Simulation summary

Si, Sb-C pair (Sb_{Si}–C_{i}), charge +2, spin 1/2, about Cs symmetry, nucleus: Si with 1 C at 1.77 Å and 2 Si at 2.29 Å, 1.77 Å from the atom with the most spin / PBEsol on HSE06 geometries (remark: another electronic state than HSE06's; the isotropic part lacks core polarization) / isotropic ²⁹Si hyperfine coupling a: 5.69 MHz / axial ²⁹Si hyperfine coupling b (A∥ = a + 2b): -0.12 MHz